[r2SCAN] Ge (Fd-3m, #227), shear plane (111), shear direction [1-10], remaining stresses zero: strain normal to the plane (at 1.4% shear strain) = 0.0 %, strain normal to the plane (at 3.5% shear strain) = 0.0 %, strain normal to the plane (at 7% shear strain) = 0.1 %, strain normal to the plane (at 10.5% shear strain) = 0.3 %, strain normal to the plane (at 14% shear strain) = 0.5 %, strain normal to the plane (at 17.5% shear strain) = 0.7 %
[r2SCAN] Si (Fd-3m, #227), ordered Ga-for-Si substitution (1 per 16 Si sites), electrically neutral F-43m cell of Si15Ga, shear loading along [11-2] on (111), fully relaxed apart from the imposed shear: strain normal to the plane (at 42% shear strain) = -1.9 %, strain normal to the plane (at 45.5% shear strain) = -2.6 %